Calculated properties

crystal; space group; functional; density of states N(E) averaged over approximately E_F ± 0.4 eV [states/eV per atom]
Hf6CuAs2; P31m; DFT (r2SCAN); 0.613